At the HSE06 level, Sc10CuAu (space group I4/mmm) shows a magnetic moment of 0.7 Bohr magnetons per atom. At the PBEsol level, FeCo5Ge2 (space group I4/mmm) shows a magnetic moment of 0.9 Bohr magnetons per atom. At the LDA (VWN) level, Ce2PdZnO6 (space group R-3) shows a magnetic moment of 0.2 Bohr magnetons per atom. According to r2SCAN, Mo2MnVPt4 (space group Cmmm) (remark: doubtful) has a magnetic moment of 0.3 Bohr magnetons per atom. According to r2SCAN-L, B2 NiMn has a magnetic moment of 2.3 Bohr magnetons per atom. At the HSE06 level, antiperovskite Er3InC (remark: not the ground state) shows a magnetic moment of 1.8 Bohr magnetons per atom. At the BEEF-vdW level, FeGa (space group Cmcm) (remark: not the ground state) shows a magnetic moment of 1.0 Bohr magnetons per atom. According to PBEsol, Pd2CoAu (space group P4/mmm) has a magnetic moment of 0.6 Bohr magnetons per atom. According to AM05, NiCu (space group P-6m2) (on the lattice of PdCu) has a magnetic moment of 0.1 Bohr magnetons per atom. According to PBEsol, Pb2Fe2OS2F2 (space group I4/mmm) (ε_biax = -2% in the (001) plane) has a magnetic moment of 0.8 Bohr magnetons per atom. At the r2SCAN level, Sc3FeO (space group Pm-3m) (ε_biax = -1.5% in the (111) plane) shows a magnetic moment of 0.2 Bohr magnetons per atom. At the r2SCAN level, Fe2Pd5Pt (space group I4/mmm) shows a magnetic moment of 1.1 Bohr magnetons per atom.